Simulation summary

At the r²SCAN+SOC level, the (0001) Ti2Pt3Zn2 surface (R-3m, #166) (t_film = 13.2 Å) shows a density of states within about 0.2 eV of the Fermi level of 0.435 states/eV per atom. According to PBEsol+DMFT, the (001) CrCo4 surface (I4/m, #87) (t_film = 3.4 Å) (remark: doubtful: the cells may differ in a second way, such as a distortion that only some of them made, so their differences needn't come from the stated change) has a largest lasting moment of a d shell in the paramagnet of 4.524 μB and a largest instantaneous moment of a d shell of 4.584 μB. According to SCAN+rVV10, Sr3Ca3Sn10 (C2, #5) (remark: doubtful: it includes the strain energy of another functional's geometry) has an energy of mixing from Sr3Sn5 and Ca3Sn5 in the Cmcm structure of 16.00 meV/atom. At the Stillinger-Weber (force field) level, CdHg2Te3 (Cc) shows a volume of 33.8 Å³ per atom. At the HSE06 level, Zn-site Mg (10-fold site) in ZrCu2Zn10 (P-1, #2) (substitution level 1/20) shows a density of states within about 0.4 eV of the Fermi level of 0.245 states/eV per atom. According to GGA-PBEsol, a neutral Zn-site vacancy in Cd2ZnS2Te (Cm, #8) (36-atom supercell) (remark: doubtful) has a net spin moment of the cell of 0.195 μB and a largest spin moment on one atom of 0.028 μB. At the HSE06 level, As-site P in Cs2Al2As2O9 (P-1, #2) (substitution level 1/8) shows a substitution energy of -4.03 eV. According to r²SCAN, a neutral Mo vacancy (site 1 of 3) in WMo7 (R-3m) (32-atom cell) (remark: doubtful) has a density of states within about 0.4 eV of the Fermi level of 0.561 states/eV per atom. According to GGA-PBEsol, the (100) Mn2Ga5 surface (P4/mbm, #127) (t_film = 4.3 Å) has a surface energy of 1.42 J/m². At the r²SCAN level, Au4Cu (C2/m, #12) shows a lattice constant a of 9.384 Å, a lattice constant b of 3.741 Å and a lattice constant c of 6.635 Å. According to HSE06, a neutral S vacancy (site 1 of 2) in Zn6S3Se2Te (C222) (24-atom cell) has a mean outward shift of the defect site's first shell of neighbours of -0.035 Å and a largest shift of a host atom of 0.704 Å. According to r²SCAN, the (110) ZrPtCuAl surface (F-43m, #216) (t_film = 8.9 Å) has a work function of 4.02 eV. According to AM05, Sr2Ca (I4/mmm, #139) has a density of states within about 0.2 eV of the Fermi level of 1.310 states/eV per atom. According to LDA, a neutral Ca-site vacancy in Ca2MgAu (P4/mmm, #123) (32-atom cell, chemical potentials of the pure elements) (remark: doubtful: it includes the strain energy of another functional's geometry) has a formation energy of 1.81 eV. At the r²SCAN level, YZnGa5 (P4/mmm, #123) shows a lattice constant a of 4.412 Å and a lattice constant c of 6.780 Å. At the r²SCAN level, Rb2Al2Se3S (P1) shows a hole mass (harmonic mean over directions) of 1.392 m_e, a median energy of the optical transitions of 7.106 eV and an energy of mixing from RbAlS2 and RbAlSe2 in the C2/c structure of 1.963 meV/atom. According to HSE12s, the (110) Sr2AgBi surface (Fm-3m, #225) (t_film = 11.2 Å) (remark: doubtful: it includes the strain energy of another functional's geometry) has a surface energy of 0.53 J/m². At the GGA-PBEsol level, the (010) iron(II) pyrophosphate surface (C2/m, #12) (t_film = 4.0 Å) shows an electron affinity of 4.23 eV. At the GGA-PBEsol level, ZnCd2Hg2Se2Te3 (Cm, #8) shows an energy of mixing from Cd3Hg2Se2Te3 and Zn3Hg2Se2Te3 in the Cm structure of 2.385 meV/atom. At the r²SCAN level, the (100) Zr3FeCu surface (C2/m, #12) (t_film = 11.8 Å) shows a mean distance to the nearest neighbour of 2.519 Å, a distance between the film's outermost nuclei of 10.72 Å and a shortest distance between two atoms of 2.290 Å. At the r²SCAN+D3(BJ)+SOC level, the (110) MgYCu2 surface (Fm-3m, #225) (t_film = 11.6 Å) shows a density of states within about 0.2 eV of the Fermi level of 0.721 states/eV per atom. At the WC level, ZrAuGa (Pnma, #62) (remark: doubtful: it includes the strain energy of another functional's geometry) shows a formation energy of -0.67 eV per atom. According to r²SCAN, samarium orthoniobate (C2/c, #15) has a largest spin moment on one atom of 4.930 μB. At the GW (G₀W₀@HSE06) level, silver tetrathioarsenate (Pmn21, #31) shows a theoretical widest gap near the Fermi level of 1.708 eV and a theoretical gap between filled and empty levels of 1.708 eV.